Crystal	Functional	Mean width of the phonons, as a share of their frequency, at 600 K by the Boltzmann equation in r2SCAN [%]
perovskite LaLuO3	Boltzmann equation in r2SCAN	9.75